First-principles data

| crystal | symmetry | method | remark | result |
|---|---|---|---|---|
| Mg4ZnTa3N8 | #166 | DFT-r2SCAN | - | computed E_gap 0.00 eV |
| Fe4PdAl5 | P4/mmm | DFT-r2SCAN | - | average Bader volume of Fe 17.9 Å^3; average Bader volume of Pd 21.2 Å^3; average Bader volume of Al 6.8 Å^3 |
| Ca2AgAl2 | #12 | DFT-r2SCAN | metallic, and in good metals electrons carry most of the heat | bulk modulus divided by modulus of rigidity 2.22; longitudinal sound velocity v_L 4.87 km/s; transverse elastic wave velocity v_t 2.58 km/s; average sound speed v_avg 2.89 km/s; Debye temperature T_D 295 K; minimum lattice thermal conductivity κ_min 0.66 W/mK |
| FrLiPbS2 | #12 | DFT-HSE06 | - | computed E_gap 2.47 eV |
| KCuAlF6 | #62 | DFT-HSE06 | - | computed minimum direct band gap 4.75 eV |
| SrCdMn2F8 | #65 | r²SCAN+U | - | volume 15.1 Å^3/atom |
| C7H8N6O2S | #2 | r²SCAN+rVV10 | - | hydrostatic pressure coefficient of the energy gap 45.3 meV/GPa; computed ∂E_g/∂(ln V) -0.63 eV; computed direct-gap volume deformation potential a_V -0.71 eV; bulk modulus 13.8 GPa |
| NaP4N7 | #15 | DFT-HSE06 | - | computed minimum direct band gap 5.77 eV; computed band gap in the presence of spin-orbit coupling 5.75 eV |
| Y8Ge3TeSe4 | R-3m | r²SCAN+rVV10 | - | imaginary part of the interband dielectric function at 0.5 eV 7.5; imaginary part of the interband dielectric function at 0.75 eV 1.6; imaginary part of the interband dielectric function at 1 eV 3.2; imaginary part of the interband dielectric function at 1.25 eV 5.8; imaginary part of the interband dielectric function at 1.5 eV 8.0; imaginary part of the interband dielectric function at 2 eV 9.4 |
| Ca2Al2SiO7 | P21 | DFT-r2SCAN | - | elastic constant C46 -3.2 GPa |
| PdPtCuGa | #216 | DFT-r2SCAN | elastically unstable | elastic constant C11 148 GPa; elastic constant C12 216 GPa; elastic constant C44 87.9 GPa |
| CaScMg4 | #12 | DFT-r2SCAN | - | minimum Mg–Mg interatomic distance 3.00 Å; Sc–Mg nearest-neighbor distance 3.18 Å; Ca–Mg nearest-neighbor distance 3.35 Å |